Simulation summary

| compound | symmetry | theory | ΔHf [eV/atom] |
|---|---|---|---|
| AlGaNbTi | No. 47 | PBEsol | -0.41 |
| MgGe₃S₂Se₂ | No. 166 | MACE-MPA-0 (machine-learned potential) | -0.47 |
| BeCdGe2As4 | I-4 | PET-OMat-S (machine-learned potential) | -0.09 |
| Pt₂CsSe₃ | No. 166 | PET-OMat-S (machine-learned potential) | -0.68 |